- AlN(10-10), with one NH2 on each top Al and one H on each top N, Ga atom (bonded to 3 C, and to N of the surface) of intact adsorbed GaMe3, coverage 1.08 per nm²: r2SCAN on r2SCAN+rVV10 geometries initial-state Bader charge of Ga (no core hole) 1.32 e, net Bader charge of the core-ionized gallium atom, core-hole charge included 1.58 e, change in adsorbate Bader electron population from the ground state to the core-hole state (overestimates electron transfer) 0.18
- the gas-phase protolysis WH(NH2)Cp2 + NH3 → W(NH2)2Cp2 + H2: ωB97M-V//ωB97X-D3(BJ) (remark: this method missed its lab check on activation energies) activation enthalpy at 298 K relative to the separated reactants on the singlet surface 177.2 kJ/mol
- thermal ALD of Ni on Ni(111) from NiCp2, then O2, then CH3OH, doses: 10 Pa for 2 s then 100 Pa for 10 s then 100 Pa for 10 s, with 5 s purges: a mean-field microkinetic model on RPBE//rev-vdW-DF2 (worse than guessing on published processes) (remark: this model missed its lab check; the model has no sink for the precursor's carbon, so any that stays limits growth; saturation is unsure, as dense layers rebuild the surface; no growth of Ni; that may be false, as this functional puts deposition too far uphill) net growth per cycle of nickel at a deposition temperature of 300 °C 0.00 atoms/nm², net growth per cycle of nickel at a deposition temperature of 400 °C 0.00 atoms/nm²
- Al₂MgO₄ spinel (Fd3̄m, No. 227), interstitial Ar (Arᵢ), chemical potentials referenced to the elemental phases: HSE (remark: not converged with the cell's size; a lower state may be missing; not checked against measurements) formation energy (E_F = E_g/2) 9.11 eV, defect charge state q (E_F at midgap) 0.00 e, formation energy (charge 0, Fermi level at VBM) 9.11 eV